{"formula": "trigonal ordered Ge1.5Si1.5N4", "sg": "P3, no. 143", "case": "substitutional aluminum on the germanium site (site 1 of 2), on 1 of 6 sublattice sites", "xc": "MACE-MPA-0 (machine-learned potential)", "substitutional energy [eV]": -1.9}
{"formula": "orthorhombic LiCs2PO4", "sg": "Cmc21, no. 36", "case": "neutral hydrogen interstitial, calculated in a cell of 32 atoms", "xc": "DFT-HSE06", "remark": "doubtful: the cell's symmetry or starting geometry may have kept it from a lower structure", "calculated largest Eg near the Fermi energy [eV]": 5.256, "calculated HOMO-LUMO gap [eV]": 0.683, "maximum local spin moment [μ_B]": 0.061}
{"formula": "(11-20) trigonal ordered Hf0.5Zr0.5Sb0.5As0.5 surface", "sg": "P-3m1, no. 164", "case": "t_film = 3.9 Å", "xc": "DFT-r2SCAN", "density of electronic states g(E) within roughly 0.2 eV on either side of the Fermi level [states/eV per atom]": 0.539}
{"formula": "monoclinic ordered As2Te0.5S2.5", "sg": "Cm, no. 8", "xc": "PET-OMat-S+D3(BJ) (machine-learned potential)", "compression modulus [GPa]": 32}
{"formula": "Ca2MoO5", "sg": "C2", "xc": "PET-OMAD-S (machine-learned potential)", "lowest ω_opt(Γ) (< 0 if imaginary) [cm-1]": 156.0}
{"formula": "FePd5Sb", "sg": "P4/mmm", "case": "Os substituting for Fe, 1 in 4", "xc": "DFT (LDA)", "density of electronic states g(E) within roughly 0.4 eV on either side of the Fermi level [states/eV per atom]": 0.751, "spin polarisation in the vicinity of the Fermi level [%]": -12.36, "maximum local spin moment [μ_B]": 3.242}
{"formula": "tetragonal Pt6CoMn", "sg": "P4/mmm, no. 123", "case": "neutral platinum vacancy (next to 4 Mn and 8 Pt), calculated in a cell of 32 atoms", "xc": "DFT-PBEsol", "remark": "not the ground state; doubtful", "total spin moment per cell [μ_B]": 28.25}
{"formula": "tetragonal Sn2Al2Ba", "sg": "I4/mmm, no. 139", "xc": "DFT-PBEsol", "compression modulus [GPa]": 44}
{"formula": "monoclinic Tl4Sc2InLuSe8", "sg": "C2/m, no. 12", "xc": "DFT-r2SCAN", "formation energy per atom [eV/atom]": -1.3}
{"formula": "orthorhombic IrRu5Ti6", "sg": "Immm, no. 71", "case": "substitutional hafnium on the titanium site (next to 2 Ir and 6 Ru), on 1 of 12 sublattice sites", "xc": "r²SCAN+rVV10", "remark": "doubtful: it includes the strain energy of another functional's geometry", "substitutional energy [eV]": 0.2}
{"formula": "GaAlNSb", "sg": "Cc", "case": "neutral N vacancy, 40-atom cell", "xc": "DFT-PBEsol", "calculated HOMO-LUMO gap [eV]": 0.000}
{"formula": "(100) orthorhombic GaCsP surface", "sg": "Immm, no. 71", "case": "t_film = 7.7 Å", "xc": "MGGAC", "E_vac − E_CBM [eV]": 2.9}
{"formula": "Co2AgAl4", "sg": "R3m", "case": "Pt substituting for Co (3-fold site), 1 in 8", "xc": "DFT (LDA)", "remark": "doubtful: it includes the strain energy of another functional's geometry", "substitutional energy [eV]": -1.4}
{"formula": "Ni9AgAu2C3", "sg": "P-3m1", "xc": "SevenNet-0 (machine-learned potential)", "average volume per atom [Å³ per atom]": 11}
{"formula": "monoclinic Ni8Y3La", "sg": "Cm, no. 8", "case": "neutral nickel vacancy (site 1 of 4), calculated in a cell of 36 atoms", "xc": "DFT-r2SCAN", "density of electronic states g(E) within roughly 0.4 eV on either side of the Fermi level [states/eV per atom]": 0.678}
{"formula": "trigonal SrSiV2O8", "sg": "P-3, no. 147", "xc": "DFT-r2SCAN", "unit-cell parameter a [Å]": 5.292, "c [Å]": 6.595}
{"formula": "(100) tetragonal GaIn2Mg5 surface", "sg": "I4/mmm, no. 139", "case": "t_film = 6.7 Å", "xc": "optB88-vdW", "remark": "doubtful: it includes the strain energy of another functional's geometry", "surface energy per unit area [J/m²]": 0.7}
{"formula": "tetragonal Co3Ru3Ta2", "sg": "P4mm, no. 99", "case": "substitutional platinum on the cobalt site (next to 4 Co, 4 Ru and 4 Ta), on 1 of 12 sublattice sites", "xc": "r²SCAN+rVV10", "density of electronic states g(E) within roughly 0.4 eV on either side of the Fermi level [states/eV per atom]": 0.961}
{"formula": "L11 CuPt", "case": "substitutional cadmium on the platinum site, x_Cd = 12.5%", "xc": "DFT-HSE06", "density of electronic states g(E) within roughly 0.4 eV on either side of the Fermi level [states/eV per atom]": 0.337}
{"formula": "(10-10) rhombohedral Al4NiRh2Ir surface", "sg": "R-3m, no. 166", "case": "t_film = 3.6 Å", "xc": "HISS", "calculated E_gap [eV]": 0.0}
{"formula": "rhombohedral AlGaSe3", "sg": "R3c, no. 161", "case": "neutral gallium antisite on the aluminum site, calculated in a cell of 30 atoms", "xc": "DFT-r2SCAN", "calculated largest Eg near the Fermi energy [eV]": 0.428, "calculated HOMO-LUMO gap [eV]": 0.428}
{"formula": "rhombohedral Ga3Zn3V", "sg": "R-3m, no. 166", "case": "substitutional nickel on the zinc site, on 1 of 12 sublattice sites", "xc": "HISS+SOC", "density of electronic states g(E) within roughly 0.4 eV on either side of the Fermi level [states/eV per atom]": 0.186}
{"formula": "orthorhombic TaScC2", "sg": "Pmmn, no. 59", "case": "neutral tantalum vacancy, calculated in a cell of 32 atoms", "xc": "DFT-PBEsol", "density of electronic states g(E) within roughly 0.4 eV on either side of the Fermi level [states/eV per atom]": 0.301}
{"formula": "Zr4PtCu", "sg": "P4/mmm", "case": "Au substituting for Pt, 1 in 4", "xc": "DFT (LDA)", "density of electronic states g(E) within roughly 0.4 eV on either side of the Fermi level [states/eV per atom]": 0.752}